* Ba2PtSi (Amm2), (010) surface, 10.1 Å film: r2SCAN+SOC vacuum work function 2.64 eV
* hexagonal Sn6Co6Ti(10-11) slab (P6/mmm, no. 191), 12.0 Å thick film: r2SCAN (remark: doubtful) vacuum work function 4.49 eV
* L21 SnCuRh2(110) slab, 8.7 Å thick film: PBEsol vacuum work function 4.80 eV
* orthorhombic AlRhHf(100) slab (Pnma, no. 62), 12.6 Å thick film: vdW-DF3-opt1 vacuum work function 3.51 eV
* orthorhombic Ru6V5Si(010) slab (Cmmm, no. 65), 12.7 Å thick film: HSE06 vacuum work function 4.93 eV
* Hf2PtNiSi2 (R3m), (11-20) surface, 6.3 Å film: PBEsol vacuum work function 4.20 eV
* MgHf2C (R3m), (11-20) surface, 4.9 Å film: HISS vacuum work function 3.31 eV
* YCu4Zn2 (I4/mmm), (100) surface, 6.4 Å film: r2SCAN vacuum work function 4.17 eV
* tetragonal PdHf2Ge2(100) slab (P4/mbm, no. 127), 9.8 Å thick film: LDA vacuum work function 3.90 eV
* rhombohedral BiCa2S(11-20) slab (R-3m, no. 166), 6.0 Å thick film: HSE06 vacuum work function 2.26 eV
* orthorhombic Al3Fe3Mn2(010) slab (Immm, no. 71), 3.9 Å thick film: r2SCAN (remark: doubtful) vacuum work function 4.72 eV
* ScV2Ga4 (I4/mmm), (101) surface, 16.0 Å film: r2SCAN vacuum work function 4.71 eV